nickel(II) bromide (#166), ε_biax = +1.6% in the (0001) plane by CHGNet 0.3.0+D3(BJ) (machine-learned potential) (remark: without LO-TO splitting) -> highest-frequency Γ mode without LO–TO splitting 148 cm-1
MnCo3 (#166) by MEAM (force field) (remark: without LO-TO splitting) -> highest-frequency Γ mode without LO–TO splitting 261 cm-1
Sr2TiPbO6 (#123) by DFT-PBE (remark: without LO-TO splitting) -> highest-frequency Γ mode without LO–TO splitting 727 cm-1
disilicon dinitride oxide (#36), ε_biax = -2% in the (001) plane by DFT-PBEsol (remark: without LO-TO splitting) -> highest-frequency Γ mode without LO–TO splitting 1076 cm-1
In5C3N (#186) by PET-OMat-S (machine-learned potential) (remark: without LO-TO splitting) -> highest-frequency Γ mode without LO–TO splitting 539 cm-1
In2Ga3Al3N8 (Pm) by PET-OMAD-S (machine-learned potential) (remark: without LO-TO splitting) -> highest-frequency Γ mode without LO–TO splitting 781 cm-1
GaBNAs (#160) by DFT-PBEsol (remark: without LO-TO splitting) -> highest-frequency Γ mode without LO–TO splitting 906 cm-1
Co2Pt5IrSi8 (#8) by MACE-MPA-0 (machine-learned potential) (remark: without LO-TO splitting) -> highest-frequency Γ mode without LO–TO splitting 409 cm-1
ZrHfO4 (P-4m2) by DFT-PBE (remark: without LO-TO splitting) -> highest-frequency Γ mode without LO–TO splitting 640 cm-1
ordered GaSe0.5S0.5, 2D form, isotropic in-plane strain of +4% by DFT-PBE (remark: without LO-TO splitting) -> highest-frequency Γ mode without LO–TO splitting 305 cm-1
LiBSe2 (#156), ε_biax = +1.5% in the (0001) plane by DFT (LDA) (remark: without LO-TO splitting) -> highest-frequency Γ mode without LO–TO splitting 781 cm-1
Ag6SiMoO8 (#146) by DFT-PBE (remark: without LO-TO splitting) -> highest-frequency Γ mode without LO–TO splitting 854 cm-1
ordered Cd0.5Hg0.5S0.5Te0.5 (#156), +0.5% uniaxial deformation along [0001] by DFT-PBE (remark: without LO-TO splitting) -> highest-frequency Γ mode without LO–TO splitting 240 cm-1
MoSeTe (P-6m2), +4.5% shear strain between [11-20] and [0001] by optB88-vdW (remark: without LO-TO splitting) -> highest-frequency Γ mode without LO–TO splitting 317 cm-1
antifluorite potassium selenide (#225), in the unit cell of K2S by DFT-PBE (remark: without LO-TO splitting) -> highest-frequency Γ mode without LO–TO splitting 144 cm-1
SnSi5 (#156), +2.4% shear deformation between [0001] and [11-20] by DFT-PBEsol (remark: without LO-TO splitting) -> highest-frequency Γ mode without LO–TO splitting 481 cm-1
ordered BaZr0.5Ti0.5O3 (#225), +0.5% uniaxial deformation along [110] by rigid-ion Morse (force field) (remark: without LO-TO splitting) -> highest-frequency Γ mode without LO–TO splitting 853 cm-1
lithium aluminum bromide (#65) by PBE+D3(BJ) (remark: without LO-TO splitting) -> highest-frequency Γ mode without LO–TO splitting 356 cm-1
In2NAs (#160) by DFT-r2SCAN (remark: without LO-TO splitting) -> highest-frequency Γ mode without LO–TO splitting 486 cm-1
Sn3Sb (#47) by PET-OMat-S (machine-learned potential) (remark: doubtful; without LO-TO splitting) -> highest-frequency Γ mode without LO–TO splitting 122 cm-1
ordered Ga0.5Al0.5As0.5Sb0.5 (#160) by PET-OMat-S (machine-learned potential) (remark: without LO-TO splitting) -> highest-frequency Γ mode without LO–TO splitting 345 cm-1
15R-silicon carbide, under biaxial strain of +1% in the (0001) plane, other dimensions fixed by DFT-PBEsol (remark: without LO-TO splitting) -> highest-frequency Γ mode without LO–TO splitting 910 cm-1 [experimental value: unstrained SiC (15R, R3m): highest zone-centre phonon 965 cm⁻¹ (Raman)]
PdPtS2 (#160) by rev-vdW-DF2 (remark: without LO-TO splitting) -> highest-frequency Γ mode without LO–TO splitting 304 cm-1
ordered W0.5Mo0.5N (#194), ε_biax = +1.5% in the (0001) plane by PET-OMat-S (machine-learned potential) (remark: without LO-TO splitting) -> highest-frequency Γ mode without LO–TO splitting 571 cm-1